DFT results

Cr1 Cu1 O4 (space group P2₁/m, no. 11), double counting: following, kelvin: 600 / r²SCAN+DMFT at 600 K, paramagnetic / largest long-time local moment (z component, paramagnetic DMFT): 0.77 μB / largest equal-time local moment along one axis in DMFT: 0.92 μB
Cr1 Cu1 Hf1 S4 (space group Imma, no. 74), double counting: following, kelvin: 600 / r²SCAN+DMFT at 600 K, paramagnetic / largest long-time local moment (z component, paramagnetic DMFT): 3.04 μB
Cd1 H2 O6 V2 (space group Pnma, no. 62), double counting: following, kelvin: 600 / r²SCAN+DMFT at 600 K, paramagnetic / largest long-time local moment (z component, paramagnetic DMFT): 0.98 μB
Ba7 Ir2 O12 (space group R32, no. 155), double counting: following, kelvin: 600 / r²SCAN+DMFT at 600 K, paramagnetic / largest long-time local moment (z component, paramagnetic DMFT): 1.42 μB